Simulation summary

[DFT (r2SCAN)] YMn3Pd12 (P4/mmm): d ln μ/d ln V of the magnetic moment μ = 0.21, inverse volume compressibility = 153 GPa
[DFT (r2SCAN)] SrBiPtO6 (P312): d ln μ/d ln V of the magnetic moment μ = 0.06, inverse volume compressibility = 83.4 GPa
[DFT (r2SCAN)] Ba3Gd2O7 (I4/mmm): d ln μ/d ln V of the magnetic moment μ = 0.22, inverse volume compressibility = 94.7 GPa
[DFT (r2SCAN)] Lu5Sn3O (I4/mcm): d ln μ/d ln V of the magnetic moment μ = -0.35, inverse volume compressibility = 75.3 GPa
[DFT (r2SCAN)] La3ScGa2 (Ibam): d ln μ/d ln V of the magnetic moment μ = 0.94, inverse volume compressibility = 45.2 GPa
[DFT (r2SCAN)] TaFe4Rh (F-43m): d ln μ/d ln V of the magnetic moment μ = 1.02, inverse volume compressibility = 195 GPa
[DFT (r2SCAN)] Zr5Cu3 (P4/mmm): d ln μ/d ln V of the magnetic moment μ = 1.72, inverse volume compressibility = 115 GPa
[DFT (r2SCAN)] FeCoRhGa (F-43m): d ln μ/d ln V of the magnetic moment μ = 0.29, inverse volume compressibility = 204 GPa